Calculated properties

Formula	Case	Method	Remark	Coulomb screening function at an internuclear distance of 1.5 Å	Coulomb screening function at an internuclear distance of 1.6 Å	Coulomb screening function at an internuclear distance of 1.8 Å	Coulomb screening function at an internuclear distance of 2 Å
isolated neutral Al–Pt atom pair	lowest-lying state found, rV(r)/(Z_1Z_2) in atomic units	scalar-relativistic r²SCAN	not checked against measurements; lacks spin-orbit coupling, which matters here	0.000771	0.000297	-0.000283	-0.000555